Computed values

When B4 Fe2 W1 [Immm] is calculated with DFT (r2SCAN), the 5d-projected electron count per W site in the occupied bands is 4.9, the normalized first moment of the occupied W 5d projected density of states about EF is -4.98 eV, the 3d-projected electron count per Fe site in the occupied bands is 6.8, the normalized first moment of the occupied Fe 3d projected density of states about EF is -2.85 eV, the 2p-projected electron count per B site in the occupied bands is 2.6 and the normalized first moment of the occupied B 2p projected density of states about EF is -6.28 eV.